DFT results

Compound; Space group; Method; ion-clamped dielectric constant; Frequency of the lowest-lying optic mode at the zone centre [cm⁻¹]; Highest optical phonon frequency for q → 0 including the nonanalytic term [cm⁻¹]
La2O2Se; P-3m1; r2SCAN meta-GGA; 5.16; 102; 524